BaYSe2F (space group No. 123); LDA (remark: doubtful: it includes the strain energy of another functional's geometry); formation energy per atom -2.62 eV atom⁻¹
InGa3P3As (space group No. 160), (0001) in-plane biaxial strain of -1.5%; r²SCAN; lowest q = 0 optical phonon frequency ν_opt (minus sign if imaginary) 44.97 cm^-1
CdAl4As4S (space group No. 160), (0001) in-plane biaxial strain of +0.75%; r²SCAN; calculated energy gap 1.99 eV
ordered Hg0.5Zn0.5Se (space group No. 156); HSE06; density 6.702 g/cm³; avg. NN distance r_NN 2.541 Å; a 4.187 Å; unit cell dimension c 13.84 Å; ⟨d⟩ from the Se site to its 4 NNs 2.577 Å